When B2 Mg2 Ru5 Si1 [No. 127] is calculated with r²SCAN, the magnesium electric field gradient (Vzz) is -0.61 ×10²¹ V/m², the (Vxx − Vyy)/Vzz at the Mg site is 0.75, the magnitude of the Mg quadrupole coupling constant is 2.95 MHz, the position of the highest-frequency peak in the magnesium NQR spectrum is 0.814 MHz, the silicon electric field gradient (Vzz) is 2.48 ×10²¹ V/m² and the (Vxx − Vyy)/Vzz at the Si site is 0.00.
When Ca1 In2 Sb2 [No. 166] is calculated with r2SCAN+rVV10, the calcium electric field gradient (Vzz) is 0.61 ×10²¹ V/m², the (Vxx − Vyy)/Vzz at the Ca site is 0.00, the magnitude of the Ca quadrupole coupling constant is 0.603 MHz, the position of the highest-frequency peak in the calcium NQR spectrum is 0.129 MHz, the indium electric field gradient (Vzz) is -8.97 ×10²¹ V/m² and the (Vxx − Vyy)/Vzz at the In site is 0.00.
When Ca3SbP [Cmcm] is calculated with r2SCAN+rVV10, the antimony electric field gradient (Vzz) is 10.4 ×10²¹ V/m², the (Vxx − Vyy)/Vzz at the Sb site is 0.90, the magnitude of the Sb quadrupole coupling constant is 136 MHz, the position of the highest-frequency peak in the antimony NQR spectrum is 36.6 MHz, the phosphorus electric field gradient (Vzz) is -1.06 ×10²¹ V/m² and the (Vxx − Vyy)/Vzz at the P site is 0.65.
We ran r²SCAN on Bi2 Cu1 Mn1 S5 [No. 36] and found that its copper electric field gradient (Vzz) is 2.44 ×10²¹ V/m², its (Vxx − Vyy)/Vzz at the Cu site is 0.86, its magnitude of the Cu quadrupole coupling constant is 13.0 MHz, its position of the highest-frequency peak in the copper NQR spectrum is 7.24 MHz, its manganese electric field gradient (Vzz) is 0.67 ×10²¹ V/m² and its (Vxx − Vyy)/Vzz at the Mn site is 0.77.
When C₄H₉FNO₃P [No. 19] is calculated with r2SCAN+rVV10, the phosphorus electric field gradient (Vzz) is 5.62 ×10²¹ V/m², the (Vxx − Vyy)/Vzz at the P site is 0.51, the nitrogen electric field gradient (Vzz) is 2.68 ×10²¹ V/m², the (Vxx − Vyy)/Vzz at the N site is 0.30, the magnitude of the N quadrupole coupling constant is 1.32 MHz and the position of the highest-frequency peak in the nitrogen NQR spectrum is 1.09 MHz.
When Ag1 Au6 Pt1 [No. 123] is calculated with r²SCAN, the silver electric field gradient (Vzz) is -0.60 ×10²¹ V/m² and the (Vxx − Vyy)/Vzz at the Ag site is 0.00.
We ran r2SCAN+rVV10 on Cl4 Cs2 In1 Tl1 [No. 10] and found that its thallium electric field gradient (Vzz) is 3.47 ×10²¹ V/m², its (Vxx − Vyy)/Vzz at the Tl site is 0.01, its indium electric field gradient (Vzz) is 1.20 ×10²¹ V/m², its (Vxx − Vyy)/Vzz at the In site is 0.02, its magnitude of the In quadrupole coupling constant is 22.3 MHz and its position of the highest-frequency peak in the indium NQR spectrum is 3.72 MHz.
We ran r²SCAN on La3Pt8Sb [R3m] and found that its antimony electric field gradient (Vzz) is 6.69 ×10²¹ V/m², its (Vxx − Vyy)/Vzz at the Sb site is 0.00, its magnitude of the Sb quadrupole coupling constant is 87.9 MHz and its position of the highest-frequency peak in the antimony NQR spectrum is 26.4 MHz.